DFT-PBEsol run on In2NP (P3m1) finished: volume per atom = 20.1 Å3/atom
DFT-PBE run on CdZnSSe (Pmm2), neutral Cd self-interstitial (Cd_{i}), 32-site supercell finished: largest displacement magnitude among host-lattice atoms = 0.301 Å
DFT-PBE run on YSc4N5 (C2/m), (100) face, 18.6 Å thick film finished: ionization energy = 3.50 eV
revPBE run on PtGe2 (Pnnm), (010) face, 15.5 Å thick film finished: calculated Eg = 0.00 eV [experiment: bulk PtGe2 (Pnnm): band gap 0 eV (metallic, no gap)]
DFT-r2SCAN run on YZrCl2, neutral Y-on-Zr antisite in a sheet, 36-atom cell (remark: doubtful) finished: work function Φ = 4.95 eV
DFT-PBE run on ZnS2 (Pa-3), (001) face, 6.0 Å thick film finished: calculated minimum direct band gap = 2.026 eV
DFT-r2SCAN run on Mo2WSn6 (C222) finished: mean nearest-neighbour (NN) distance of tungsten for a coordination number of 10 = 2.964 Å
DFT-r2SCAN run on In3Al2As5 (Cm) finished: calculated maximum gap around the Fermi energy = 0.824 eV, calculated HOMO-LUMO gap = 0.824 eV